Simulation summary

compound; symmetry; case; theory; remark; ΔEf [eV]
Nb2Cr3Al; R-3m; neutral Al-on-Nb antisite, 24-atom cell, from the pure elements; TM; doubtful: it includes the strain energy of another functional's geometry; 0.9